Q: What does r²SCAN give for SrMg2P2 [P-3m1]?
A: The lowest optical phonon at the zone centre (negative if imaginary) is 129.8 cm⁻¹, the mean lattice thermal conductivity at 300 K is 7.644 W/(m K), the lattice thermal conductivity across the c axis at 300 K is 8.321 W/(m K), the lattice thermal conductivity along the c axis at 300 K is 6.291 W/(m K) and the mean lattice thermal conductivity at 300 K with a single isotope of each element is 7.758 W/(m K).

Q: What does optB86b-vdW give for CaYAu2Li2 [Cm]?
A: The calculated band gap is 0.00 eV.

Q: What does LDA give for In4P3N [P-43m] (remark: doubtful: it includes the strain energy of another functional's geometry)?
A: The energy of mixing from InP and InN in the F-43m structure is 98.73 meV/atom.

Q: What does PET-OMat-S+D3(BJ) (machine-learned potential) give for Li2YScSeS3 [Pm]?
A: The volume is 18.8 Å³ per atom.

Q: What does r2SCAN+D3(BJ) give for Al2SnI6 [R3]?
A: The volume is 41.0 Å³ per atom.

Q: What does r²SCAN give for La2PSb [P4/mmm] (on the lattice of La2AsSb)?
A: The mean distance to the nearest neighbour is 3.196 Å and the mean distance from the P site to its 6 nearest neighbours is 3.196 Å.

Q: What does HSE06 give for Ca4La2AlInO2 [I4/mmm]?
A: The calculated band gap is 0.00 eV.

Task: estimate the PBE0 result for Mg2CdZnTe4 [P-4m2].
Answer: calculated band gap 3.04 eV

Q: What does HSE06 give for MgHg4STe4 [I-4m2] (at 1.5 GPa)?
A: The volume is 31.9 Å³ per atom.

Task: estimate the PET-MAD-S 1.6 (machine-learned potential) result for KCaP [P4/nmm].
Answer: shear modulus (Hill average) 22.13 GPa, Young's modulus (Hill average) 54.63 GPa, elastic constant C11 61.56 GPa, elastic constant C12 13.30 GPa, elastic constant C13 16.72 GPa and elastic constant C33 100.0 GPa

Task: estimate the PBEsol result for CeScSi [I4/mmm] (remark: without LO-TO splitting).
Answer: highest zone-center phonon 272 cm⁻¹

Q: What does MACE-MPA-0 (machine-learned potential) give for MnFeB2 [Amm2] (+3% biaxial strain in the (001) plane)?
A: The lowest optical phonon at the zone centre (negative if imaginary) is 173.5 cm⁻¹.

Task: estimate the r²SCAN result for Ni2CuAl3 [Cmmm].
Answer: density of states within about 0.2 eV of the Fermi level 0.258 states/eV per atom

Task: estimate the PBEsol result for Al3GaO6 [Pc] (remark: without LO-TO splitting).
Answer: highest zone-center phonon 767 cm⁻¹

Q: What does r²SCAN give for Ca3Al2GaSi2NbO14 [C2]?
A: The mean electronic relative permittivity is 3.222 and the long-wavelength refractive index (mean over directions) is 1.795.

Q: What does r²SCAN give for NaAuCdSiS2Se2 [P1]?
A: The density is 4.934 g/cm³, the mean distance to the nearest neighbour is 2.324 Å, the lattice constant a is 5.191 Å, the lattice constant b is 5.984 Å, the lattice constant c is 7.230 Å and the mean distance from the Au site to its 4 nearest neighbours is 2.783 Å.

Task: estimate the PBEsol result for ScZrCdZn [P4mm].
Answer: resistivity times mean free path, ρλ (in the basal plane) 20.41 10⁻¹⁶ Ω m² and resistivity times mean free path, ρλ (along c) 17.24 10⁻¹⁶ Ω m²

Task: estimate the HSE06 result for Ga3AlN2Sb2 [Cmm2].
Answer: volume 18.5 Å³ per atom

Task: estimate the HSE06 result for Ga2PAs [P3m1] (+3.38% shear strain between [11-20] and [1-100]).
Answer: mean distance to the nearest neighbour 2.392 Å, shortest distance from P to its first shell of neighbours 2.376 Å and longest distance from P to its first shell of neighbours 2.411 Å

Task: estimate the r2SCAN50 result for Cd2OSe [Fdd2].
Answer: calculated smallest direct gap 3.264 eV

Task: estimate the LDA result for Sc2AsSe [P63/mmc] (on the lattice of Sc2AsTe).
Answer: calculated band gap 0.00 eV

Task: estimate the HSE06 result for KNaTa2O6 [Fm-3m].
Answer: formation energy -2.76 eV per atom

Q: What does optB88-vdW give for α-tin monoselenide (+4.5% shear strain between [010] and [100])?
A: The lowest optical phonon at the zone centre (negative if imaginary) is 27.51 cm⁻¹.

Task: estimate the HSE06 result for In5AlN4As2 [P3m1].
Answer: density of states within about 0.4 eV of the Fermi level 0.108 states/eV per atom

Task: estimate the SCAN result for Rh2As [Fm-3m].
Answer: volume 15.2 Å³ per atom

Q: What does PBEsol give for MgYAl4 [Immm]?
A: The phonon-limited resistivity at 300 K is 15.8 μΩ cm.

Q: What does SCAN give for Cd3BeN2O [P4/mmm]?
A: The density of states within about 0.2 eV of the Fermi level is 0.081 states/eV per atom.

Q: What does HSE06 give for HfTi4Mn [P-1]?
A: The density of states within about 0.4 eV of the Fermi level is 0.512 states/eV per atom.

Task: estimate the r²SCAN result for CsAg2I3 [Immm].
Answer: hole mass (harmonic mean over directions) 0.640 m_e

Q: What does PBEsol give for Lu2Ti2O7 (lutetium titanate) [C2/m]?
A: The elastic Debye temperature is 371.0 K.

Q: What does vdW-DF-cx give for CdSi [Cmcm]?
A: The density of states within about 0.4 eV of the Fermi level is 0.348 states/eV per atom.

Task: estimate the MACE-MPA-0+D3(BJ) (machine-learned potential) result for Sr2ScNbO6 [Fm-3m].
Answer: lowest optical phonon at the zone centre (negative if imaginary) -159.4 cm⁻¹